Calculations on Pb2TiO4 (P42/mbc) with an independent-particle absorption spectrum (r2SCAN, shifted to HSE06's gap) yield a computed absorption onset offset E_onset − Eg of 0.32 eV, a birefringence (λ = 589 nm) of 0.042 and a real part of the complex refractive index at 589 nm of 2.51.